{"compound": "Pb2SrO2Cl2", "space_group": "C2/m", "system": "neutral vacancy on the O sublattice (V_O), supercell size: 28 atoms", "method": "GGA-PBEsol", "calculated widest gap near the Fermi level [eV]": 1.240, "calculated gap between filled and empty levels [eV]": 1.075}
{"compound": "NiPt2Fe3", "space_group": "C2/m", "system": "(100) slab, 12.8 Å thick film", "method": "PBEsol+DMFT", "largest lasting moment of a d shell in the paramagnet [μB]": 2.678, "largest instantaneous moment of a d shell [μB]": 2.869}
{"compound": "Zr4GeSi", "space_group": "P4/mcc", "system": "(101) slab, 4.1 Å thick film", "method": "GGA-PBEsol", "surface energy [J/m2]": 2.07}
{"compound": "Ti2PdS6", "space_group": "P-1", "method": "HSE06+D3", "lattice constant a [Å]": 3.230, "lattice constant b [Å]": 5.959, "lattice constant c [Å]": 9.650, "density [g/cm³]": 3.784, "mean distance to the nearest neighbour [Å]": 2.280, "mean spacing of the layers [Å]": 5.595}
{"compound": "PbIn2ThTe4", "space_group": "P2/m", "method": "HSE", "calculated widest gap near the Fermi level [eV]": 0.808, "calculated gap between filled and empty levels [eV]": 0.808}
{"compound": "Pt2PdAl", "space_group": "P4/mbm", "method": "r²SCAN", "lattice constant a [Å]": 5.363, "lattice constant c [Å]": 4.114}
{"compound": "NiCo2W", "space_group": "I4/mmm", "system": "(100) slab, 7.2 Å thick film", "method": "PET-OMat-S (machine-learned potential)", "surface energy [J/m2]": 2.94}
{"compound": "WMo2VSe8", "space_group": "Pmm2", "system": "neutral Se vacancy (next to 2 Mo and 1 V), 24-atom cell, from the pure elements", "method": "MS-PBEl", "remark": "doubtful: it includes the strain energy of another functional's geometry", "defect formation energy [eV]": 2.48}
{"compound": "HfSb2", "space_group": "P4/nmm", "method": "HSE", "density of states within about 0.4 eV of the Fermi level [states/eV per atom]": 0.285}
{"compound": "Au2Mg2Ba", "space_group": "I4/mmm", "system": "Ag-for-Au substitution (Ag_Au), 1 out of 10", "method": "HSE", "substitution energy [eV]": 0.96}
{"compound": "SrCaRu4Ga10", "space_group": "C2/m", "method": "r2SCAN+D3(BJ)-ATM", "volume [Å³/atom]": 17.9}
{"compound": "Ca3Sr2Ba", "space_group": "P4/mmm", "system": "Mg-for-Sr substitution (Mg_Sr), 1 out of 8", "method": "HSE", "density of states within about 0.4 eV of the Fermi level [states/eV per atom]": 1.133}